Computed values

According to r2SCAN, a neutral cadmium interstitial ($\mathrm{Cd_{i}}$) in cesium cadmium bromide CsCdBr$_3$ [P6$_3$/mmc, No. 194] (30-atom cell) has a maximum atomic displacement in the host lattice of 2.325 Å.
According to r2SCAN, Sc7MoN8 [Fmmm] (close pair) has a density of states within about 0.4 eV of the Fermi energy of 0.115 states/eV per atom.
According to r2SCAN, a neutral vacant carbon site (VC) (next to 6 Hf) in Hf$_3$MoC$_2$Si$_2$ [P3m1, No. 156] (32-atom cell) has a mean outward relaxation of the nearest neighbours around the defect of 0.048 Å and a maximum atomic displacement in the host lattice of 0.051 Å.
At the HSE06 level, Si substituting for P in In3P2O8 [I-43d] (1 in 8) (remark: doubtful: it includes the strain energy of another functional's geometry) shows a substitutional energy of 1.16 eV.
At the r2SCAN level, ordered Zr$_{0.25}$Ti$_{0.75}$Ni$_2$ [Immm, No. 71] (remark: doubtful: the cell and its end members may not have kept one structure) shows a ΔE$_{mix}$ vs. I4/mmm TiNi$_2$ and I4/mmm ZrNi$_2$ of 13.00 meV per atom.
According to HSE06, a (110) slab of Ti$_3$Nb$_2$Ru$_5$ intermetallic [P2/m, No. 10] (5.6 Å film) has a density of states within about 0.2 eV of the Fermi energy of 0.541 states/eV per atom.
According to r2SCAN, the (110) surface of Ni4Zn [I4/m] (11.8 Å film) has a calculated E$_g$ of 0.00 eV.
At the r2SCAN+SOC level, LaIr2GeSi [I4mm] shows a density of states within about 0.2 eV of the Fermi energy of 0.327 states/eV per atom.